| Crystal | Space group | Case | Method | Remark | Result | observed |
|---|---|---|---|---|---|---|
| PtV2S6 | C2/m | at 1.5 GPa | HSE12s | - | computed bandgap energy 0.0 eV | - |
| NbO6Si2 | P-31m | uniaxial [0001] strain of +1.5% | PBEsol | - | density of states N(E) averaged over approximately EF ± 0.2 eV 0.600 states/eV per atom; strain energy 1.952 meV/atom; σ (uniaxial, tension positive) 4.667 GPa | - |
| PdPt3Te8 | R-3m | - | rev-vdW-DF2 | - | ΔHf -0.3 eV atom⁻¹ | - |
| AlNaS2 | R-3m | - | WC | doubtful: it includes the strain energy of another functional's geometry | ΔHf -1.1 eV atom⁻¹ | - |
| cristobalite-type GeO2 | P41212 | - | HSE06 | - | computed Eg^dir 5.551 eV; orientationally averaged effective hole mass (harmonic average) 2.825 m_e | GeO2 (rutile, P42/mnm): optical gap 5.35 eV (direct-allowed transition) |
| Co2Pt7 | P-31m | - | EAM (force field) | - | lowest ω_opt(Γ) (< 0 if imaginary) 66.82 cm^-1 | - |
| PuOs2Ge2 | I4/mmm | - | PBEsol | - | volumetric mass density 14.66 g/cc; average nearest-neighbor distance 2.590 angstrom; lattice constant a 4.144 angstrom; c-axis lattice parameter 10.15 angstrom; average distance from the Ge site to its 5 nearest neighbors 2.452 angstrom | - |
| Al2Mg6Sr | P4/mmm | - | PET-OMAD-S (machine-learned potential) | - | G_Hill 18.46 GPa; E_Hill 47.44 GPa; elastic stiffness constant C11 54.02 GPa; elastic stiffness constant C12 22.81 GPa; elastic stiffness constant C13 32.70 GPa; elastic stiffness constant C33 46.31 GPa | - |
| CuPZr3 | Cmcm | - | r²SCAN | - | computed bandgap energy 0.0 eV | - |
| CoCu2In2PtZr2 | P-4m2 | - | PBEsol | - | bulk elastic modulus 154 GPa | - |
| AsBr2ClSr3 | P4/mmm | (001) biaxial strain, ε∥ = +1%, ε⊥ = 0 | LAK | - | orientationally averaged effective hole mass (harmonic average) 0.458 m_e; strain energy 1.643 meV/atom; average in-plane stress (σxx + σyy)/2 (tensile > 0) 0.899 GPa | - |
| Ge2H6O2Se | Cmcm | constrained to the Ge2H6O2S lattice | r2SCAN+D3(BJ)-ATM | doubtful | conduction-band effective mass 0.85 m_e | - |